ωB97M-V//ωB97X-D3(BJ) predicts that an intermediate in the gas-phase exchange of ligands between TiI4 and Al(CH3)3 to give Ti(CH3)I3 and Al(CH3)2I (total spin 0, having both the existing and the new bonds) (remark: not checked against measurements) has a ΔH(298 K) relative to separated reactants of -19.1 kJ/mol. transition-state theory on optB88-vdW//r2SCAN+rVV10 predicts that MoO2Cl2 adsorbed on a full inhibitor layer of benzenethiol (bound by PhSH → C6H5* + S* + ½ H2; 2.0 per nm²) on clean Mo(110) (supercell area of 1.54 nm²) (remark: not checked against measurements; with estimated vibrations) has an Arrhenius Ea for molecular desorption at 400 °C of 1.84 eV, a 250 °C rate constant for desorption as the intact molecule, as log10(k/s⁻¹) of 0.4, a 400 °C rate constant for desorption as the intact molecule, as log10(k/s⁻¹) of 4.4 and a 550 °C rate constant for desorption as the intact molecule, as log10(k/s⁻¹) of 6.9.